Computed values

Crystal & Case & Method & Remark & Result \\
\hline
amorphous Ga-Zn oxide (Ga:Zn = 1:2) & Zn atom (bonded to 4 O; 3.25 Å from the defect) at interstitial H (charge -1; as H on metal; nearest metals Zn at 1.7 Å, Zn at 1.7 Å, Zn at 2.8 Å, Ga at 2.8 Å and Zn at 3.1 Å) & HSE06 on r2SCAN geometries & such values missed their lab check; a learned potential made the glass; usually not the lowest form at this charge & QCC C_Q for Zn-67 26.4 MHz \\
amorphous In-Zn oxide (In:Zn = 1:3) & Zn atom (bonded to 4 O; 2.81 Å from the defect) at an O vacancy (charge +2; the missing O was bonded to 3 In and 1 Zn; nearest metals In at 2.0 Å, In at 2.2 Å, In at 2.6 Å, Zn at 2.8 Å and Zn at 2.9 Å) & r2SCAN & such values missed their lab check; a learned potential made the glass; includes a lasting rearrangement of the glass & QCC C_Q for Zn-67 12.9 MHz; η_Q 0.80 \\
amorphous InGaZnO4 of low density (4.75 g/cm³) & Zn atom (bonded to 3 O at 1.87 to 1.91 Å), defect-free, quenched sample 2 & HSE06 on r2SCAN geometries & such values missed their lab check; a learned potential made the glass & QCC C_Q for Zn-67 56.0 MHz \\
amorphous oxide with a metal composition of In:Ga:Zn = 5:1:3 & Zn atom (bonded to 5 O; to 6 O without the defect; 3.60 Å from the defect) at an O vacancy (charge +2; the missing O was bonded to 4 In; nearest metals In at 2.2 Å, In at 2.4 Å, In at 2.4 Å, In at 2.4 Å and Zn at 3.6 Å) & LAK on r2SCAN geometries & such values missed their lab check; a learned potential made the glass & QCC C_Q for Zn-67 7.7 MHz \\